DFT results

crystal, system, theory, remark, energy relative to the bulk rutile (P42/mnm) phase [meV per cation]
a free-standing (100) film of 8 cation layers cut from rutile (P42/mnm) TiO2, bare, r2SCAN on r2SCAN+rVV10 geometries, not checked against measurements; these methods wrongly put other TiO2 phases below rutile, 194.9